{"compound": "Zn on Hf's site near the interface of amorphous HfO2 on amorphous InGaZn4O7", "system": "4.7 Å into the amorphous HfO2 from interface 1, at a site bonded to 7 O", "method": "TASK", "remark": "one site in one model; shallow levels aren't counted; its depth differs with its charge", "q(E_F = E_VBM), a-InGaZn4O7 [e]": 0.00, "stable charge state at the CBM of amorphous InGaZn4O7 [e]": -2}
{"compound": "Si_Zn + H near the interface of amorphous Al2O3 on amorphous InGaZn4O7", "system": "at a depth of 2.6 Å in amorphous InGaZn4O7 from interface 1", "method": "TASK", "remark": "one site in one model; shallow levels aren't counted; includes a wider rearrangement of the stack", "q(E_F = E_VBM), a-InGaZn4O7 [e]": 3, "stable charge state at the CBM of amorphous InGaZn4O7 [e]": 1}